symmetric (101)[010] tilt GB in CuAl2 (θ phase) decorated with N interstitials, 1.08 solute atoms/nm²; r²SCAN (remark: not checked against measurements; a lower structure of the clean boundary exists); segregation energy from the same sort of site in bulk CuAl2 (negative if bound) (most stable site) -0.52 eV